- amorphous SiO2 with 4.1 OH per nm², reaction O-H* + RuCp2 → O-Ru(C5H5)* + CpH (RuCp2 = bis(cyclopentadienyl)ruthenium) at a full inhibitor layer of bis(dimethylamino)dimethylsilane (bound by SiMe2(NMe2)2 + H* → SiC4H12N* + C2H7N; 2.1 per nm²), 1.45 nm² cell: optB88-vdW//r²SCAN+rVV10 (remark: not checked against measurements; an unconfirmed saddle; one patch of a glass that a learned potential made; the slab has a lower form) transition-state energy (relative to the separated reactants) 1.33 eV, activation barrier (from the adsorbed state) 2.32 eV, shift of the transition-state energy by the inhibitor (inhibited less uninhibited surface, each at its best site) 1.08 eV
- a-HfO2 with a surface OH coverage of 6.7 per nm², HfI4 adsorbed on a full inhibitor layer of butylphosphonic acid (bound by BuPO3H2 + OH* → PC4H10O3* + H2O; 3.3 per nm²), 1.19 nm² periodic slab model: transition-state theory on r²SCAN+rVV10 (remark: not checked against measurements; one patch of a glass that a learned potential made; with estimated vibrations) Arrhenius activation energy of molecular desorption (250 °C) 0.50 eV, log10 of the prefactor of molecular desorption in s⁻¹ (250 °C) 17.8, log10 of the rate constant of molecular desorption in s⁻¹ (150 °C) 11.8, log10 of the rate constant of molecular desorption in s⁻¹ (250 °C) 13.0
- non-crystalline In-Ga oxide of metal composition In:Ga = 1:2, O atom (bonded to 2 In and 1 Ga at 1.88 to 2.13 Å), quenched structure 2, no defects: HSE06 on r²SCAN geometries (remark: such values missed their lab check; a learned potential made the glass) quadrupole coupling C_Q of ¹⁷O 5.11 MHz
- Pca2₁ ZrO2 with 6.25% Ce on the cation sites, ε = -2% (biaxial), (111) film, Zr30Ce2O64 SQS supercell, uniform P reversal, spacer and polar layers trading places: HSE06 on r²SCAN+rVV10 geometries (remark: not checked against measurements) switching barrier 18.4 meV per formula unit
- bare (110) face of NiAl, Se atom (bonded to 2 Ni and 2 Al of the surface) of reacted H2Se (split into Se (on Al and Ni) and 2 × H (on Ni)), adsorbed at an areal density of 1.08/nm²: r²SCAN on r²SCAN+rVV10 geometries (remark: other products may be lower) Bader charge of Se (ground state) -0.99 e, Bader charge of Se (with the core hole, counting its charge) -0.73 e, adsorbate's gain of Bader electrons with the core hole (which overstates the charge transfer) 0.74
- amorphous In-Ga-Zn-O (In:Ga:Zn = 2:1:1), O atom (bonded to 3 In; to 3 In and 1 Zn without the defect; 3.32 Å from the defect) at an O vacancy holding one H (charge -1; as H on metal; the missing O was bonded to 3 In and 1 Zn; nearest metals Zn at 1.8 Å, In at 2.2 Å, In at 2.7 Å, In at 2.8 Å and In at 3.4 Å): LAK on r²SCAN geometries (remark: such values missed their lab check; a learned potential made the glass; it may ionize in a larger cell; metals trap two of the electrons, and in HSE06 such forms are almost never as stable as charge +1) quadrupole coupling C_Q of ¹⁷O 4.61 MHz
- 4H-SiC, Si-vacancy-assisted migration of Si-site P, path: the lowest for long-range travel within one plane, charge -2: DFT (r2SCAN) (remark: not checked against measurements) migration barrier 3.42 eV
- substrate-free ZrO2 film 5 cation layers thick, cut parallel to the (010) plane of the non-polar Pbcn crystal, indices defined for lattice constants 5.0, 5.6, 5.2 Å, nothing adsorbed: r²SCAN+rVV10 (remark: this method missed its lab check; the Pbcn crystal isn't quite a minimum; it may have no barrier to the lower form; only metastable) change from the bulk in the spacing between cation layers 1 and 2 (counted from the face with the higher vacuum level) 0.9 %, change from the bulk in the spacing between cation layers 2 and 3 (counted from the face with the higher vacuum level) 0.5 %, change from the bulk in the spacing between cation layers 3 and 4 (counted from the face with the higher vacuum level) 0.5 %, change from the bulk in the spacing between cation layers 4 and 5 (counted from the face with the higher vacuum level) 0.9 %
- a-Al2O3 with a surface OH coverage of 7.2 per nm², reaction O-H* + Mo(PhEt)2 → O-Mo(PhEt)(PhEt·H)* (Mo(PhEt)2 = bis(ethylbenzene)molybdenum) at a full inhibitor layer of acetic acid (bound by AcOH + OH* → C2H3O2* + H2O; 5.4 per nm²), 10 Pa gas pressure, 1.11 nm² cell: transition-state theory on HSE06-D3(BJ)//r²SCAN+rVV10 (remark: not checked against measurements; an unconfirmed saddle; one patch of a glass that a learned potential made; the reference layer relaxed to a lower form; the slab has a lower form; with estimated vibrations) log10 of the rate constant of the reaction from the adsorbed state in s⁻¹ (250 °C) -37.7
- bare (110) face of tungsten, reaction Hf(NMe2)4 → Hf(NMe2)3* + NMe2* (Hf(NMe2)4 = tetrakis(dimethylamido)hafnium) at a full inhibitor layer of pyrrole (bound by pyrrole → C4H4N* + ½ H2; 4.7 per nm²), 1.48 nm² periodic slab model: r²SCAN+rVV10 (remark: not checked against measurements; from a constrained structure, not a true saddle) transition-state energy (relative to the separated reactants) 3.93 eV, activation barrier (from the adsorbed state) 5.05 eV, shift of the transition-state energy by the inhibitor (inhibited less uninhibited surface, each at its best site) 7.51 eV
- amorphous InGaZnO4, O atom (bonded to 3 In; to 2 In and 1 Zn without the defect; 2.03 Å from the defect) at an O vacancy (charge +2; the missing O was bonded to 3 In; nearest metals In at 2.1 Å, In at 2.2 Å, In at 2.2 Å, Zn at 3.0 Å and In at 3.2 Å): HSE06 on r²SCAN geometries (remark: such values missed their lab check; a learned potential made the glass) quadrupole coupling C_Q of ¹⁷O 6.19 MHz
- bare (110) face of molybdenum, reaction HCOOH → O2CH* + H* (by O-H scission), 10 Pa gas pressure, 1.12 nm² cell: transition-state theory on optB88-vdW//r²SCAN+rVV10 (remark: r2SCAN+rVV10 missed its lab check on sticking probabilities; with estimated vibrations) log10 of the net rate per site in s⁻¹, ignoring competing reactions (150 °C) 4.6, log10 of the net rate per site in s⁻¹, ignoring competing reactions (250 °C) 4.5, log10 of the net rate per site in s⁻¹, ignoring competing reactions (350 °C) 4.5, log10 of the net rate per site in s⁻¹, ignoring competing reactions (450 °C) 4.5
- interstitial H in amorphous Ga-Zn oxide (Ga:Zn = 2:1), 168-atom sample no. 1: r²SCAN + transition-state theory (remark: a learned potential made the glass; not checked against measurements) ratio of the proton's diffusivity to the deuteron's (at 100 °C) 4.3, ratio of the proton's diffusivity to the deuteron's (at 200 °C) 2.9, ratio of the proton's diffusivity to the deuteron's (at 300 °C) 2.3, ratio of the proton's diffusivity to the deuteron's (at 400 °C) 2.0
- gallium nitride (GaN), B-N pair (B_Ga–N_i), charge +2, spin 1/2, about Cs symmetry, nucleus: N with 1 B at 1.46 Å and 3 Ga at 1.94 to 2.07 Å, 2.41 Å from the atom with the most spin: hybrid DFT (HSE06) principal ¹⁴N hyperfine value (smallest in size) 4.59 MHz, principal ¹⁴N hyperfine value (middle in size) 4.61 MHz, principal ¹⁴N hyperfine value (largest in size) 8.64 MHz, core-polarization part of the isotropic ¹⁴N hyperfine coupling -1.13 MHz
- amorphous In-Ga-Zn-O (In:Ga:Zn = 1:2:1), O atom (neighbours Ga at 1.84 Å (which has 4 O), Ga at 1.85 Å (4 O), Zn at 1.99 Å (4 O)), sample 1, generated by quenching, no defect introduced, smeared by 1 eV, energy axis anchored to the peak position measured for ZnO: LAK with a full core hole on r²SCAN geometries (remark: not checked against measurements; a learned potential made the glass) peak cross-section of the O K-edge absorption (1st of 4 peaks) 1.21 Mb, peak cross-section of the O K-edge absorption (2nd of 4 peaks) 1.12 Mb, peak cross-section of the O K-edge absorption (3rd of 4 peaks) 0.34 Mb, peak cross-section of the O K-edge absorption (4th of 4 peaks) 0.38 Mb
- gallium-doped wurtzite Al0.75Sc0.25N (16.7% of cation sites), (0001) layer biaxially strained by -2%, one Al28Sc12Ga8N48 quasirandom cell, no configurational averaging: r²SCAN+rVV10 volume per cation site 22.30 Å³, c/a ratio 1.627, mean internal parameter u 0.3800, mean in-plane stress (positive if tensile) -7.5 GPa